{"formula": "Bi8Te9", "sg": "R-3m", "case": "at 300 K", "xc": "r²SCAN+rVV10", "median free path ℓ of the phonons that carry heat [nm]": 19, "median group velocity of heat-carrying phonons [km/s]": 1.1, "median heat-carrier lifetime [ps]": 16}